Computed values

## (101)-oriented alpha-cristobalite SiO2 with 4.9 Q3 Si-OH surface sites per nm², band of the bend of OH bonded to Si (mixed with the Si-O stretch of OH bonded to Si; motion of the slab's own bonds; the lower in wavenumber of 2 such; one mode per cell) at the reacting site after the step O-SiMe3* + [AlMe2(OiPr)]2 → O-Al2Me3(OiPr)2* + SiMe4 (earlier: SiMe3(NMe2) binds at O-H and loses NMe2 as HNMe2), 1.6 nm² cell
DFT-PBEsol results
remark: not checked against measurements; the product may have lower forms
infrared band strength per cell for out-of-plane polarisation: 16 km/mol